| crystal | case | functional | remark | result |
|---|---|---|---|---|
| [Ru(C7H4O3)(H2O)4]⁺ in aqueous solution | octahedral, doublet, ligand bound by 1 carboxyl O and 1 phenolic O; ligand, in any protonation state: salicylate | ωB97M-V/SMD//B3LYP-D4 with no outer waters | - | HOMO energy -8.463 eV; LUMO energy (may be a diffuse state) -0.913 eV; solvation free energy (continuum model) -414.2 kJ mol⁻¹; electric dipole moment with respect to the center of mass 18.91 D |
| single Cs adatom on substrate-free graphene with a Stone-Wales defect | where the adatom comes to rest | r2SCAN+rVV10 | this method missed its lab check; the atom heals the defect | perpendicular distance from the mid-plane of the sheet 2.89 angstrom |
| amorphous InGaZnO4 | O atom (of a hydroxyl; neighbours Zn at 1.94 Å (which has 4 O), In at 2.14 Å (6 O), Zn at 2.14 Å (5 O); H at 0.986 Å; 0.99 Å from the defect) at interstitial H (charge +1; as a hydroxyl; nearest metals In at 2.4 Å, Zn at 2.5 Å, Zn at 2.6 Å, In at 2.6 Å and Ga at 2.7 Å) | LAK on r2SCAN geometries | such values missed their lab check; a learned potential made the glass | ¹⁷O quadrupolar coupling constant C_Q -5.05 MHz; EFG tensor asymmetry 0.70 |
| Ir(111), with a quarter layer of O in fcc hollows (2×2) | C atom (bonded to 3 H and Si; C-Si 1.86 Å; one of 3 alike) of intact adsorbed SiMe4, coverage 0.98 per nm² | PBEsol ΔSCF on r2SCAN+rVV10 geometries | its lab check passed, but had no case like this; the hole is probably overscreened in this small cell | C 1s core-electron binding energy (CEBE) from E_F on a scale anchored to one measured line 283.55 eV |